## bare Al(111), Mo atom (in F4Mo; bonded to 4 F, and to Al of the surface) of reacted MoF6 (split into F4Mo (on Al) and 2 × F (on Al)), coverage 0.91 per nm²
PBEsol ΔSCF on r2SCAN+rVV10 geometries results
remark: not checked against measurements; other products may be lower; less sure for a transition metal in a compound
E_B(Mo 3d5/2) + Φ(adsorbate-free surface) − E_B(Mo 3d5/2 of Mo bonded to 6 F in gas-phase MoF6): -10.41 eV

## dimerized Ge(100) (2×1) fully covered by OH/H pairs, one per dimer, with the OH groups in line along one side of the row, Mo atom (bonded to 2 O and 2 Cl, and to O of the surface) of intact adsorbed MoO2Cl2, 0.78 nm⁻² coverage
PBEsol ΔSCF on r2SCAN+rVV10 geometries results
remark: not checked against measurements; less sure, as electrons probably drifted into a level that the hole pulls down; less sure for a transition metal in a compound
Mo 3d5/2 BE shift relative to gas-phase MoO2Cl2 (Mo bonded to 2 O and 2 Cl): -3.38 eV

## pristine β-Ga2O3(010), Mo atom (bonded to 2 O and 2 Cl, and to 2 O of the surface) of intact adsorbed MoO2Cl2, 0.73 nm⁻² coverage
HSE06 ΔSCF on r2SCAN+rVV10 geometries results
remark: not checked against measurements; the surface is metastable, as it has a lower form; at best metastable, as a reacted form is lower; less sure, as electrons probably drifted into a level that the hole pulls down; less sure for a transition metal in a compound
Mo 3d5/2 BE shift relative to gas-phase MoO2Cl2 (Mo bonded to 2 O and 2 Cl): -1.08 eV

## clean (001) face of TiSi2 in the C54 structure, Mo atom (in Cl3Mo; bonded to 3 Cl, and to 2 Si and 2 Ti of the surface) of reacted MoCl5 (split into Cl3Mo (on Si and Ti) and 2 × Cl (on Ti)), 0.64 nm⁻² coverage
PBEsol ΔSCF on r2SCAN+rVV10 geometries results
remark: not checked against measurements; the thin slab distorts; the surface is metastable, as it has a lower form; may be in another magnetic state; other products may be lower; about the mean of a spin-split line; less sure for a transition metal in a compound
vacuum-referenced Mo 3d5/2 binding-energy shift from Mo bonded to 6 C in gas-phase molybdenum hexacarbonyl (using the adsorbate-free surface's work function): -3.30 eV

## am-SiO2 with a surface OH concentration of 4.1 per nm², Mo atom (in Cl2Mo; bonded to 2 Cl, and to 3 O of the surface) of the adsorbed product of the step O-H* + (O)2MoCl3* → (O)3MoCl2* + HCl (earlier: MoCl5 binds at O-H and loses Cl as HCl, then the grafted group loses Cl as HCl to another O-H), 0.69 nm⁻² coverage
r2SCAN ΔSCF on r2SCAN+rVV10 geometries results
remark: not checked against measurements; one small patch, and a learned potential made the glass; the surface is metastable, as it has a lower form; the product may have lower forms; about the mean of a spin-split line; functionals disagree widely; less sure for a transition metal in a compound
core-level Mo 3d5/2 binding-energy shift relative to Mo bonded to 6 C in gaseous hexacarbonylmolybdenum: 3.58 eV
initial-state part of the Mo 3d5/2 shift (relative to Mo bonded to 6 C in gaseous hexacarbonylmolybdenum): 3.93 eV
final-state (screening) part of the Mo 3d5/2 shift (relative to Mo bonded to 6 C in gaseous hexacarbonylmolybdenum): -0.35 eV

## clean (100) surface of silicon with p(2×2) ordering of buckled dimers, Mo atom (bonded to 2 O and 2 Cl) of intact adsorbed MoO2Cl2, 0.85 nm⁻² coverage
r2SCAN ΔSCF on r2SCAN+rVV10 geometries results
remark: not checked against measurements; at best metastable, as a reacted form is lower; less sure, as electrons probably drifted into a level that the hole pulls down; about the mean of a spin-split line; less sure for a transition metal in a compound
Mo 3d5/2 BE shift relative to gas-phase MoO2Cl2 (Mo bonded to 2 O and 2 Cl): -4.58 eV
final-state (relaxation) contribution to the Mo 3d5/2 binding-energy shift vs Mo bound to 2 O and 2 Cl in gaseous MoO2Cl2: -3.62 eV